Calculated properties

Tl₄O₃ (space group P2₁/m) was studied in r2SCAN+rVV10, where its E(VB) − E(VB−1) equals 0.25 eV.

Within r²SCAN, SrLuIO6 (space group P-31c) is found to have an E(VB) − E(VB−1) of 0.00 eV.

Within r2SCAN+rVV10, C₁₄H₁₂O₁₀Pb₂S₂ (space group P2₁/c) is found to have an E(VB) − E(VB−1) of 0.00 eV.

Ba5Sb3F (space group I4/mcm) was studied in r2SCAN+rVV10, where its E(VB) − E(VB−1) equals 0.00 eV.

Sn2B2O5 (space group P1) was studied in r²SCAN, where its E(VB) − E(VB−1) equals 0.12 eV.

Ba₂CaSb₂ (space group Ibam) was studied in r2SCAN+rVV10, where its E(VB) − E(VB−1) equals 0.33 eV.

Within r2SCAN+rVV10, CsAg₂Cl₃ (space group Immm) is found to have an E(VB) − E(VB−1) of 0.37 eV.

Within r2SCAN+rVV10, arsenolite (As4O6) (space group Fd-3m) is found to have an E(VB) − E(VB−1) of 0.00 eV.

Pb₃Zn₃WO₆(PO₄)₂ (space group P321) was studied in r²SCAN, where its E(VB) − E(VB−1) equals 0.00 eV.

Within r²SCAN, Dy2W3O12 (space group C2/c) is found to have an E(VB) − E(VB−1) of 0.00 eV.

Within r²SCAN, RbK₃Cd₂Sn₂ (space group Pm) is found to have an E(VB) − E(VB−1) of 0.50 eV.

Na₃PdRh₃O₈ (space group R3̄m) was studied in r²SCAN, where its E(VB) − E(VB−1) equals 0.16 eV.